{"compound": "half-Heusler SnAuEr", "space_group": "No. 216", "system": "(100)-oriented surface, terminated by a half-occupied layer of Au, with ErSn beneath", "method": "r2SCAN", "work function [eV]": 3.73}